First-principles data

At the rev-vdW-DF2 level, MoI3 adsorbed on the Mo (321) facet (remark: a bond is so stretched that an adsorbate may be little more than its pieces; some starts fell apart, so it may be short-lived) shows a shortest adsorbate-surface Mo-Mo bond length of 2.42 Å, a d(I_ads–Mo_surf), shortest of 2.79 Å and a r_max(Mo–I), adsorbate-internal bonds of 3.39 Å.